Computed values

Q: What does HSE06 give for dibarium trisilicate [C2/m]?
A: The calculated lowest direct bandgap is 5.223 eV.

Q: What does vdW-DF-cx give for TaTi2S2Se4 [Cm]?
A: The N(E) within ~0.2 eV of EF is 0.457 states/eV per atom.

Task: estimate the HSE06+BSE result for YScC3N6 [Cm].
Answer: binding energy E_bind of the lowest momentum-direct exciton 0.778 eV, spectral position of the lowest-energy bright exciton 2.678 eV, R(589 nm) 16.94 % and n(589 nm) 2.399

Q: What does LDA give for Cs4RbCuSb2 [R-3m] (uniaxially strained by +2% along [1-100]) (remark: doubtful: the gap is so narrow that the bands may be inverted)?
A: The electron effective mass m* is 0.16 mₑ.

Task: estimate the LDA result for AgAu5In4Sb4 [P-1].
Answer: calculated energy band gap 0.00 eV

Task: estimate the r²SCAN result for ErRhIn5 [P4/mmm].
Answer: R(589 nm) 61.99 %, n(589 nm) 2.978, imaginary refractive index (589 nm) 3.939, n(193 nm) 1.143 and imaginary refractive index (193 nm) 2.073

Q: What does HSE06 give for HgZnO2 [R-3m] (-2.4% biaxial strain in the (10-10) plane) (remark: doubtful: a label or description may not fit the structure that was computed)?
A: The volume per atom is 13.1 Å^3/atom.

Task: estimate the HSE06 result for HfVSe3Te [Pm] (in the unit cell of HfTaSe3Te).
Answer: total magnetic moment per atom 0.24 Bohr magnetons per atom